## Ta<sub>4</sub>Nb<sub>4</sub>Ru (I4/mmm, tetragonal)
PET-OMat-S (machine-learned potential) results
modulus of rigidity (Hill average): 43.38 GPa
Hill-averaged Young's modulus: 121.1 GPa
elastic constant C<sub>11</sub>: 272.0 GPa
elastic constant C<sub>12</sub>: 153.6 GPa
elastic constant C<sub>13</sub>: 156.1 GPa
elastic constant C<sub>33</sub>: 273.5 GPa

## La<sub>4</sub>Zn<sub>4</sub>Al<sub>3</sub>In (Pm, monoclinic)
MACE-MPA-0 (machine-learned potential) results
modulus of rigidity (Hill average): 30.37 GPa
Hill-averaged Young's modulus: 76.95 GPa
highest zone-center phonon frequency of the computed cell: 280.4 cm^-1
excess enthalpy over a mechanical mixture of C2/m LaZnAl and C2/m LaZnIn: 1.853 meV/atom
ν<sub>VRH</sub>: 0.267
polycrystalline longitudinal sound velocity: 4.048 km s⁻¹